BaAgCrTe₃ (P2₁/m) / HISS (remark: doubtful) / electron effective mass 0.63 m_e
Mg₂Al₃GaO₈ (Cm) / EV93 / electron effective mass 0.36 m_e